gaseous PbO2⁻, doublet, anion of: lead dioxide / ωB97X-D3(BJ) / shortest Pb-O distance (center to ligand) 1.951 Å / longest Pb-O distance (center to ligand) 2.186 Å / O-Pb-O angle 105 degrees